Within optPBE-vdW, RhAu in I4$_1$/amd is found to have a net spin moment of 0.47 μB per atom.
Nb$_8$Ti in I4/mmm (-1.2% isotropic strain within the (100) plane) was studied in DFT-PBEsol, where its DOS within ~0.2 eV of E$_F$ equals 1.523 states/eV per atom, its strain-induced change in total energy equals 4.021 meV/atom and its mean in-plane normal stress in the tension-positive convention equals -3.220 GPa.
K2LiScBr6 in P4/mbm was studied in DFT (r2SCAN), where its ΔE$_f$ equals -2.01 eV per atom.
Ca$_2$CuF$_8$ in C2/m was studied in hybrid DFT (HSE06), where its computed E$_g$ equals 1.17 eV.